Calculated properties

diamond cubic Si (space group Fd-3m), B on Si's site next to interstitial Ni, charge 0, spin 1/2, about Cs symmetry, nucleus: Ni with 1 B at 2.10 Å and 7 Si at 2.44 to 2.77 Å, part of the defect and with the most spin / r2SCAN on HSE06 geometries (remark: transition-metal guests' couplings missed their lab check; another electronic state than HSE06's; the orbital term is left out, and may be large) / ⁶¹Ni anisotropic hyperfine interaction constant b (A_∥ = a + 2b): -13.9 MHz